- TaRu2In (Fm-3m), +2.25% shear strain between [110] and [001]: OFR2 (remark: doubtful: the average over energy may be far from the value at the Fermi level itself, and can even change the other way) electronic density of states near the Fermi level (within about 0.2 eV) 0.143 states/eV per atom
- MoCo7 (P-6m2): HSE06 electronic density of states near the Fermi level (within about 0.2 eV) 0.317 states/eV per atom, spin polarization around the Fermi energy -8.06 %, largest on-site spin moment 2.140 Bohr magnetons
- HfVCr2N2 (Amm2), same cell size and shape as HfVMo2N2: r²SCAN (remark: doubtful) electronic density of states near the Fermi level (within about 0.2 eV) 0.784 states/eV per atom, spin polarization around the Fermi energy 26.04 %, largest on-site spin moment 2.766 Bohr magnetons
- La2MnCo3P4 (P-4m2), same cell size and shape as La2MnIr3P4: r2SCAN+SOC electronic density of states near the Fermi level (within about 0.2 eV) 0.544 states/eV per atom, largest on-site spin moment 3.635 Bohr magnetons, maximum absolute site-resolved orbital moment m_orb 0.070 Bohr magnetons
- ZrMoNi2Si4 (P4mm): HSE06 electronic density of states near the Fermi level (within about 0.2 eV) 0.360 states/eV per atom
- B2 RuAl (Pm-3m), +1.6% biaxial (110) strain at constant perpendicular cell length: HISS+SOC electronic density of states near the Fermi level (within about 0.2 eV) 0.576 states/eV per atom, ⟨vF⟩ 6.742 10⁵ m/s, energy difference ΔE with respect to the unstrained lattice 10.86 meV per atom, mean in-plane stress (negative in compression) 8.076 GPa
- Zr4SnC2Se (P-6m2), (0001) biaxial strain, ε = -2.25%: HSE06 electronic density of states near the Fermi level (within about 0.2 eV) 0.286 states/eV per atom, energy difference ΔE with respect to the unstrained lattice 16.14 meV per atom, mean in-plane stress (negative in compression) -6.714 GPa
- HfNb4 (C2/m), same cell size and shape as TiNb4: r2SCAN+SOC electronic density of states near the Fermi level (within about 0.2 eV) 1.246 states/eV per atom